DFT results

r2SCAN ΔSCF on HSE06 geometries gives a Hf atom (bonded to 6 O at 2.02 to 2.32 Å and 1 Hf at 3.73 Å; 2.1 Å from the defect's centre; 1.4 Å into the monoclinic HfO2 from the interface) at an O vacancy (charge 0; 1.8 Å into the monoclinic HfO2 from the interface) in a stack of monoclinic HfO2(001) slab supported on non-crystalline SiO2 (remark: atoms' shifts narrowly missed their lab check; one small model of the interface; the frozen core made Hf's shifts 21% too large in test molecules) a ΔE_B(Hf 4f) relative to the same atom in the defect-free system of -0.62 eV.
r2SCAN ΔSCF predicts that the nitrogen–carbon complex (N_O–C_O) in monoclinic HfO2 (P21/c, #14) (charge +3, on the O site with 3 Hf at 2.04 to 2.14 Å, atom: Hf with 5 O at 2.00 to 2.11 Å, 1 N at 2.33 Å and 1 C at 2.47 Å, 2.3 Å from the defect) (remark: such values missed their lab check, which had only other elements; the frozen core may make Hf's shifts 10 to 20% too large) has a Hf 4f core-level shift relative to the perfect crystal of 0.96 eV, an initial-state Hf 4f binding-energy shift with respect to the pristine crystal of 0.99 eV and a final-state relaxation contribution to the Hf 4f BE shift from the perfect-lattice value of -0.03 eV.